Simulation summary

[r²SCAN+rVV10] freestanding HfO2 membrane with (111) faces and 5 cation layers, derived from the polar oIII polymorph (Pca2_1), polar axis ∥ c, H2O adsorbed on both sides (3 per side per 45 Å² cell), the positive side losing 1 H⁺ per cell to the negative side (remark: not checked against measurements): mean bond length of OH bound to 2 cations (at the polarization's negative face) = 2.18 Å, mean Bader charge of OH bound to 2 cations (at the polarization's negative face) = -0.69 e, mean bond length of H2O bound to 1 cation (at the polarization's negative face) = 2.34 Å, mean Bader charge of H2O bound to 1 cation (at the polarization's negative face) = 0.01 e
[r²SCAN+rVV10] freestanding Hf0.5Zr0.5O2 membrane with (111) faces and 5 cation layers, derived from the polar oIII polymorph (Pca2_1), polar axis c, Hf and Zr in alternate planes, at -3% biaxial strain, with 1 × (OH⁻ added on the positive face and H⁺ added on the negative face) per 43 Å² cell (remark: not checked against measurements): mean bond length of OH bound to 2 cations (at the polarization's positive face) = 2.22 Å, mean Bader charge of OH bound to 2 cations (at the polarization's positive face) = -0.69 e
[r²SCAN+rVV10] a free-standing (101) film of 6 cation layers cut from rutile (P42/mnm) GeO2, 2×1 cell, with 2 H2O taken up on each face per 46 Å² cell (remark: not checked against measurements): mean bond length of OH bound to 2 cations (at the surface) = 1.92 Å, mean Bader charge of OH bound to 2 cations (at the surface) = -0.61 e
[r²SCAN+rVV10] freestanding ZrO2 membrane with (111) faces and 5 cation layers, derived from the polar oIII polymorph (Pca2_1), polar axis ∥ c, H2O adsorbed on both sides (1 per side per 46 Å² cell), the positive side losing 1 H⁺ per cell to the negative side (remark: not checked against measurements): mean bond length of OH bound to 2 cations (at the polarization's negative face) = 2.19 Å, mean Bader charge of OH bound to 2 cations (at the polarization's negative face) = -0.70 e